Formula & Symmetry & System & Functional & Remark & Result \\
\hline
ordered In0.25Al0.75As & #215 & nickel-on-indium substitution, alloy with an ordered atomic arrangement & DFT (r2SCAN) & - & nickel Bader net charge at a total defect charge of 0 0.41 e; nickel Bader net charge at a total defect charge of -1 0.42 e; nickel Bader net charge at a total defect charge of -2 0.23 e \\
ceria (cerium(IV) oxide) & #225 & nickel at an interstitial site & DFT (r2SCAN) & this charge state isn't settled & nickel Bader net charge at a total defect charge of +6 1.46 e; nickel Bader net charge at a total defect charge of +3 1.24 e; nickel Bader net charge at a total defect charge of +2 1.14 e; nickel Bader net charge at a total defect charge of +1 0.85 e; nickel Bader net charge at a total defect charge of 0 0.68 e \\